r²SCAN gives GaRu₄Zr₃ (R-3m) a lattice parameter a of 4.522 Å and a unit cell dimension c of 22.13 Å.

r²SCAN predicts that a barium atom occupying a lanthanum lattice site (BaLa) (next to 10 Mg and 3 Pd) in PdPtLa₂Mg₄ (Amm2) (1-in-6 replacement) has a lattice parameter a of 8.371 Å, a b lattice parameter of 4.323 Å, a unit cell dimension c of 10.63 Å, an average of the 13 shortest interatomic distances from the doping site of 3.471 Å and a ΔV_atom/V_atom of 1.865 %.

r²SCAN gives Zn₁₁NiY (P-1) a lattice parameter a of 4.996 Å, a b lattice parameter of 6.668 Å and a unit cell dimension c of 6.676 Å.

r²SCAN gives Co₆ZrGe₆ (Immm) a lattice parameter a of 5.035 Å, a b lattice parameter of 7.674 Å and a unit cell dimension c of 8.685 Å.